{"compound": "clean Si(100)-p(2×2) with buckled dimers", "system": "band of the symmetric C-H stretch of CH3 bonded to N (2 modes per cell) at the reacting site after the step SiMe3(NMe2) → SiMe3* + NMe2*, cell area 1.2 nm²", "method": "GGA-PBEsol", "remark": "not checked against measurements; the product may have lower forms", "surface-normal component of the infrared intensity per cell [km/mol]": 19}